Calculated properties

We ran r2SCAN ΔSCF on r2SCAN+rVV10 geometries on a surface Zr atom (bonded to 6 O, and to C of the adsorbate; 1.5 Å below the adsorbate-free surface's top heavy atom) beside intact adsorbed HfCp(NMe2)3 on bare (-111) surface of monoclinic ZrO2 (θ = 0.75 nm⁻²) (remark: its lab check passed, but had no case like this; its calibration, in a metal, may not carry over; less sure for a transition metal in a compound) and found that its Zr 3d5/2 binding energy (referenced to the vacuum level of the adsorbate-free surface, calibrated to one measured line) is 186.70 eV.